First-principles data

At the DFT-PBEsol level, niobium cobalt nickel germanide (Nb₄CoNi₃Ge₄) [I4̄2m] shows an electronic DOS in a window of about ±0.4 eV centered on the Fermi energy of 0.724 states/eV per atom.
According to DFT (r2SCAN), V6CrFe [Cmmm] (at 5 GPa) has a volume of 12.2 Å³ per atom.
At the PET-MAD-S 1.6+D3(BJ) (machine-learned potential) level, lead cadmium selenide (PbCd₄Se₅) [Imm2] (ε_[001] = -3%, uniaxial) shows a volume of 30.1 Å³ per atom.
According to DFT-PBEsol, calcium palladium gallium germanide (Ca₃PdGa₃Ge₂) [P6̄2m] (under biaxial strain of +2% in the (0001) plane) has a calculated band-gap energy of 0.00 eV.